{"formula": "MgZn2O3", "sg": "P3m1", "xc": "GGA-PBEsol", "lowest zone-center optical phonon frequency (negative if imaginary) [1/cm]": 55.79}